Calculated properties

Mg2ScSn (P4/mmm) (at 2 GPa) was studied in LAK, where its density of states N(E) averaged over approximately EF ± 0.2 eV equals 0.329 states/eV per atom and its mean Fermi speed equals 7.249 10⁵ m/s.
Cd3PbSn2S6 (Pm) was studied in DFT (PBEsol), where its bulk modulus equals 54 GPa.
VAgGa2 (P4/mmm) was studied in AM05 (remark: doubtful), where its mean Fermi speed equals 4.041 10⁵ m/s.
Within DFT (r2SCAN), SrPt2ZnAl (I-4m2) is found to have a ρ0λ along c of 14.86 10⁻¹⁶ Ω m².
Within r²SCAN+D3(BJ), HgSc4As4S (R3m) is found to have a mh* (harmonic average over directions) of 2.042 m0.
LaNi2SbC (Cmcm) was studied in DFT (LDA), where its density of states N(E) averaged over approximately EF ± 0.2 eV equals 0.698 states/eV per atom.
Cd4MgTe5 (Imm2) was studied in DFT (PBEsol) (remark: without LO-TO splitting), where its highest Γ-point phonon frequency equals 250 cm-1.
Ag2CoSnS4 (I-42m) was studied in PBEsol+SOC, where its highest spin magnetic moment among all atomic sites equals 2.182 μ_B and its max. abs. orbital moment on a single atom equals 0.222 μ_B.
Na4H2O2BrCl (Pm) was studied in DFT (r2SCAN), where its average electronic part of the relative permittivity equals 2.450 and its n_avg (long-wavelength limit, mean over directions) equals 1.565.
SrMgNI (P-3m1) was studied in DFT (r2SCAN), where its mean atomic volume equals 22.0 Å³/atom.
Within r²SCAN+SOC, Ti3NbRu4 (Pmmm) is found to have a formation energy from the elements of -0.70 eV atom⁻¹.
Sr3N2 (tristrontium dinitride) (P-3m1) was studied in revTPSS, where its theoretical bandgap energy equals 0.00 eV.
RhRu2Al3 (P4/mmm) was studied in r²SCAN-L, where its formation energy from the elements equals -0.83 eV atom⁻¹.
Sr2Cu2MgO2Se2 (I4/mmm) was studied in DFT (PBEsol) (remark: doubtful), where its static εr equals 16.3.
BaAu3Ag2 (P6/mmm) was studied in vdW-DF2, where its formation energy from the elements equals -0.47 eV atom⁻¹.
magnesium metasilicate post-perovskite was studied in HSE06+D3(BJ), where its theoretical minimum direct band gap equals 7.187 eV. Experimentally, MgSiO3 (enstatite, Pbca) has a band gap of 8.8 eV (300 K, normal-incidence specular reflectance).